polar Pca2₁ HfO2 containing Gd on 6.25% of cation sites together with compensating O-site vacancies on 1.56% of O sites, (111) film at 0% biaxial strain, one quasi-random Hf30Gd2O63 cell, uniform polarization reversal with the polar and spacer layers swapping roles by HSE06 on r2SCAN+rVV10 geometries (remark: not checked against measurements) -> transition-state energy for polarization switching, relative to the initial polar state 61.7 meV per formula unit